| Formula | System | Theory | Remark | Result |
|---|---|---|---|---|
| amorphous InGaZnO4 (cooled at 3 K/ps) | O atom (neighbours Ga at 1.83 Å (which has 4 O), In at 2.15 Å (3 O), In at 2.21 Å (6 O); 3.85 Å from the defect) at an O vacancy holding one H (charge -1; as H on metal; the missing O was bonded to 1 Ga and 3 Zn; nearest metals Zn at 2.0 Å, Ga at 2.0 Å, In at 2.1 Å, Zn at 2.8 Å and Ga at 2.9 Å) | r2SCAN ΔSCF | not checked against measurements; a learned potential made the glass; metals trap two of the electrons, and in HSE06 such forms are almost never as stable as charge +1; without the cell's charged background, about 0.2 eV higher per unit of positive charge | O 1s XPS binding energy shift vs. the mean over O atoms in the defect-free film -0.50 eV |
| a-InGaO (In:Ga = 2:1) | O atom (neighbours Ga at 1.90 Å (which has 5 O), In at 2.03 Å (4 O), In at 2.04 Å (5 O)), pristine structure from quench run 1 | HSE06 ΔSCF on r2SCAN geometries | not checked against measurements; a learned potential made the glass | O 1s XPS binding energy shift vs. the mean over O atoms in the defect-free film -0.05 eV |
| dehydrated amorphous SiO2 surface exposing strained silicon atoms and bearing 1.4 free OH groups per square nanometer | O atom (bonded to H and C; donating an H bond to O) of intact adsorbed CF3COOH, adsorption density 0.69 nm⁻² | PBEsol ΔSCF on r2SCAN+rVV10 geometries | not checked against measurements; one small patch, and a learned potential made the glass; the surface is metastable, as it has a lower form; at best metastable, as a reacted form is lower; less sure, as electrons probably drifted into a level that the hole pulls down | change in oxygen 1s binding energy from that of oxygen bonded to hydrogen and carbon in CF3COOH vapor -0.35 eV |
| α-alumina | Au(Al) defect, charge -2, atom: O with 3 Al at 1.78 to 1.87 Å, 2.7 Å from the defect | PBEsol ΔSCF on r2SCAN geometries | such values missed their lab check | O 1s core-level shift relative to the perfect crystal -1.72 eV |
| monoclinic hafnium oxide | Pd(Hf) defect, charge -2, atom: O with 1 Pd at 1.97 Å and 2 Hf at 1.99 to 2.12 Å, 2.0 Å from the defect | HSE06 ΔSCF on r2SCAN geometries | such values missed their lab check | O 1s binding energy shift with respect to the corresponding site in the pristine bulk -0.56 eV; O 1s core-level binding energy shift relative to the average over O sites in the perfect crystal -0.82 eV |
| amorphous In-Ga-Zn oxide (In:Ga:Zn = 1:1:4) | O atom (neighbours Ga at 1.83 Å (which has 3 O), Zn at 1.99 Å (5 O), Zn at 2.07 Å (4 O), Zn at 2.14 Å (5 O); 2.78 Å from the defect) at interstitial H (charge -1; as H on metal; nearest metals Ga at 1.6 Å, Zn at 2.6 Å, Zn at 2.9 Å, Zn at 3.0 Å and Zn at 3.0 Å) | HSE06 ΔSCF on r2SCAN geometries | not checked against measurements; a learned potential made the glass; usually not the lowest form at this charge; without the cell's charged background, about 0.2 eV higher per unit of positive charge | O 1s XPS binding energy shift vs. the mean over O atoms in the defect-free film -0.33 eV |
| amorphous Ga-Zn oxide (Ga:Zn = 1:2) | hydroxyl's O at interstitial H (charge -1; with two electrons trapped on metals) | r2SCAN ΔSCF | a learned potential made the glass; without the cell's charged background, about 0.2 eV higher per unit of positive charge; some sites may ionize in a larger cell; some sites include a lasting rearrangement of the glass; most sites are probably less stable than at charge +1 | O 1s XPS binding-energy shift from the element's mean in the defect-free film (8-site average) 0.80 eV; O 1s BE shift vs. the defect-free film's O mean (lowest of 8 sites) 0.02 eV; ΔBE(O 1s) relative to the O mean in the defect-free film (max of 8 sites) 1.58 eV |
| hydroxylated m-ZrO2(-111) at a bridging OH coverage of 4.5 nm⁻² | O atom (in CH3O3S; bonded to S, and to Zr of the surface; one of 3 alike) of the adsorbed product of the step OH* + MeSO3H → O3SMe* + H2O, adsorption density 0.75 nm⁻² | PBEsol ΔSCF on r2SCAN+rVV10 geometries | not checked against measurements; the product may have lower forms | O 1s core-electron binding energy (CEBE) shift referenced to O attached to S in an isolated CH3SO3H molecule -1.34 eV |